First-principles data

1. hydroxylated monoclinic HfO2(-111), with 2.3 terminal OH and 2.3 bridging OH per nm², Zn atom (bonded to 2 C, and to 2 O of the surface) of intact adsorbed ZnEt2, coverage 0.76 per nm²: PBEsol ΔSCF on r2SCAN+rVV10 geometries (remark: not checked against measurements) core-level Zn 2p3/2 binding-energy shift (relative to Zn bonded to 2 C in gaseous ZnEt2) -2.26 eV
2. hydroxyl-terminated wurtzite ZnO(0001) with bridging OH at a surface density of 5.6 nm⁻², surface Zn atom (bonded to 4 O; 1.3 Å below the adsorbate-free surface's top heavy atom; one of 4 alike) beside reacted InMe3 (split into C2H6In (on O) and CH3 (on Zn)), 0.92 nm⁻² coverage: HSE06 ΔSCF on r2SCAN+rVV10 geometries (remark: its lab check passed, but had no case like this; the slab has an unscreened polarization field; the slab's own field lowers the top's lines by roughly 0.2 eV against the substrate's; other products may be lower) binding energy offset of the zinc 2p3/2 photoemission peak from the substrate's own peak 0.50 eV
3. bare amorphous InGaZnO4, surface Zn atom (bonded to 3 O, and to N of the adsorbate; 1.7 Å below the adsorbate-free surface's top heavy atom) beside intact adsorbed aniline, coverage 0.86 per nm²: r2SCAN ΔSCF on r2SCAN+rVV10 geometries (remark: its lab check passed, but had no case like this; one small patch, and a learned potential made the glass) binding energy offset of the zinc 2p3/2 photoemission peak from the substrate's own peak 0.28 eV, initial-state part of BE(Zn 2p3/2) − BE(substrate Zn 2p3/2) 0.24 eV, core-hole screening contribution to the Zn 2p3/2 BE shift relative to the substrate signal 0.04 eV
4. (0001)-oriented β-Si3N4 with surface concentrations of 6.0 × 10¹⁴ NH2/cm² and 6.0 × 10¹⁴ NH/cm², Zn atom (bonded to 2 C, and to N of the surface) of intact adsorbed ZnMe2, 0.67 nm⁻² coverage: HSE06 ΔSCF on r2SCAN+rVV10 geometries (remark: not checked against measurements) core-level Zn 2p3/2 binding-energy shift (relative to Zn bonded to 2 C in gaseous ZnMe2) -3.21 eV
5. low-cristobalite SiO2 (101) facet terminated by single silanols at 4.9/nm², Zn atom (in Cl3HfOZn; bonded to O, and to O of the surface) of the adsorbed product of the step Zn-O-H* + HfCl4 → Zn-O-HfCl3* + HCl (earlier: ZnMe2 binds at O-H and loses Me as CH4, then H2O replaces the grafted group's Me with OH, releasing CH4), 0.61 nm⁻² coverage: HSE06 ΔSCF on r2SCAN+rVV10 geometries (remark: not checked against measurements; the product may have lower forms) core-level Zn 2p3/2 binding-energy shift (relative to Zn bonded to 2 C in gaseous ZnMe2) -0.34 eV
6. hydroxylated α-Al2O3(0001) (15.3 bridging OH/nm²), Zn atom (bonded to 2 Cl, and to 2 O of the surface) of intact adsorbed ZnCl2, 0.73 nm⁻² coverage: HSE06 ΔSCF on r2SCAN+rVV10 geometries (remark: not checked against measurements) Zn 2p3/2 binding energy shift relative to Zn bonded to 2 Cl in gas-phase ZnCl2 -4.53 eV
7. gaseous diethylzinc (ZnEt2), Zn atom (bonded to 2 C), isolated molecule: PBEsol ΔSCF on r2SCAN+rVV10 geometries (remark: its lab check passed, but lacked some of these elements) core-level Zn 2p3/2 binding-energy shift (relative to Zn bonded to 2 C in gaseous ZnMe2) -0.29 eV
8. half-monolayer (2×1) phase of O in triply coordinated sites on Mo(110), Zn atom (bonded to 2 C, and to 3 Mo of the surface) of intact adsorbed ZnEt2, 0.89 nm⁻² coverage: r2SCAN ΔSCF on r2SCAN+rVV10 geometries (remark: not checked against measurements; at best metastable, as a reacted form is lower) core-level Zn 2p3/2 binding-energy shift (relative to Zn bonded to 2 C in gaseous ZnEt2, after adding the adsorbate-free surface's work function) -2.10 eV, initial-state part of the Zn 2p3/2 shift (relative to Zn bonded to 2 C in gaseous ZnEt2, after adding the adsorbate-free surface's work function) 1.17 eV, final-state (screening) part of the Zn 2p3/2 shift (relative to Zn bonded to 2 C in gaseous ZnEt2, after adding the adsorbate-free surface's work function) -3.27 eV